Simulation summary

Formula, Space group, Functional, Reflectivity (450 nm) [%], Reflectivity (550 nm) [%], Reflectivity (633 nm) [%], Reflectivity (650 nm) [%]
SnPdHo, #62, r2SCAN meta-GGA, 38, 44, 50, 51
ScRhCuSi2, I-4m2, r2SCAN meta-GGA, 40, 50, 52, 52
Cu3SeS, #186, r2SCAN meta-GGA, 24, 21, 13, 11
SnGa4Rh5, #123, r2SCAN meta-GGA, 47, 48, 45, 46
ZnGd, #221, r2SCAN meta-GGA, 51, 57, 53, 53
Ga2Pt8As, #123, r2SCAN meta-GGA, 65, 66, 67, 67
SnPt4Pd4, #139, r2SCAN meta-GGA, 62, 66, 69, 69
Pd6Cu2Ga, Fmmm, r2SCAN meta-GGA, 54, 59, 63, 64
CuPdMgLa, #160, r2SCAN meta-GGA, 42, 52, 62, 63
In4ScCa3, #123, r2SCAN meta-GGA, 55, 59, 59, 59
InZnAu4Y2, #123, r2SCAN meta-GGA, 50, 74, 78, 78
Zn4AgBa2Ge3, #115, r2SCAN meta-GGA, 53, 55, 53, 52
AlPd4Y5, #123, r2SCAN meta-GGA, 42, 50, 50, 51
CaLa5Au6, Immm, r2SCAN meta-GGA, 43, 67, 61, 59
Zn16NiY2, #160, r2SCAN meta-GGA, 61, 54, 58, 58
Al2GaAg, #166, r2SCAN meta-GGA, 80, 79, 77, 77
Ni2Sr, #12, r2SCAN meta-GGA, 52, 51, 54, 55
MnFe6Ga, P-6m2, r2SCAN meta-GGA, 60, 61, 59, 58
InIrLa, #62, r2SCAN meta-GGA, 50, 53, 50, 50
Sn2YTl3Se6, #12, r2SCAN+rVV10, 37, 34, 35, 34
In3Cu2Ca, #63, r2SCAN meta-GGA, 68, 68, 66, 66
Sn2In4Ba, #65, r2SCAN meta-GGA, 65, 70, 70, 70
Au3Sc2, #139, r2SCAN meta-GGA, 45, 44, 43, 42
Sn4Ca, #63, r2SCAN meta-GGA, 72, 75, 78, 78
HoAl3, R-3m, r2SCAN meta-GGA, 61, 61, 62, 61
SnRu2U2, #127, r2SCAN meta-GGA, 58, 60, 60, 60
CuCoSc2, #123, r2SCAN meta-GGA, 42, 43, 47, 48
LiAcSi, P63/mmc, r2SCAN meta-GGA, 34, 42, 49, 48
rock-salt europium(II) oxide, -, r2SCAN meta-GGA, 18, 24, 31, 31
Co2NiIr, I-4m2, r2SCAN meta-GGA, 63, 63, 64, 65
Sn2Ag5Sr, #71, r2SCAN meta-GGA, 46, 62, 65, 65
SnPd2LaSb, #129, r2SCAN meta-GGA, 38, 53, 52, 52